According to PBEsol, hexagonal Al4MgSr in #191 has a bulk modulus of 46 GPa. According to r2SCAN, cubic CoPSe in #198 (using the CoPS cell parameters) has a bulk modulus of 226 GPa.